First-principles data

[DFT (r2SCAN)] RhMgP (P6̄2m, #189), (112̄1) surface plane: surface energy per unit area = 1.1 J/m²
[r2SCAN+rVV10] MgAg₂SiS₄ (Pc, #7), (011) surface plane: surface energy per unit area = 0.5 J/m²
[DFT (r2SCAN)] Ta₃GaO₉ (Pmc2₁, #26), (100) surface plane: surface energy per unit area = 0.7 J/m²
[DFT (r2SCAN)] IrZr₄ (I4/m, #87), (100) surface plane: surface energy per unit area = 1.7 J/m²